Computed values

According to HSE, Rb₂ZnSnO₄ (No. 20) has a theoretical smallest valence-to-conduction band separation at the same k-point of 3.62 eV and a theoretical fundamental gap including spin–orbit effects of 3.61 eV.

According to HSE06+D3, SbAsTeSe₂ (No. 14) has a formation energy of -0.13 eV per atom.

According to r²SCAN, the (101) surface of Li₆Cu₄Be₅Sn₄SiS₂₀ (No. 82) (remark: may be polar) has a surface energy γ of 0.67 J/m^2.

At the r2SCAN+U level, Ti₂TaO₆ (No. 12) shows a formation energy of -3.21 eV per atom.